- (010)-oriented Ga2CuAu4 surface [Pbam], t_film = 12.0 Å: HSEsol (remark: doubtful: it includes the strain energy of another functional's geometry) surface energy σ 1.26 J/m^2
- ScTe [P63/mmc], (11-20) surface, 10.2 Å film: PBEsol surface energy σ 0.82 J/m^2
- (10-11)-oriented Fe6Nb7 surface [R-3m], t_film = 8.4 Å: r2SCAN surface energy σ 2.66 J/m^2
- SrHfPd2 [P4/mmm], (110) surface, 7.2 Å film: optB88-vdW (remark: doubtful: it includes the strain energy of another functional's geometry) surface energy σ 1.07 J/m^2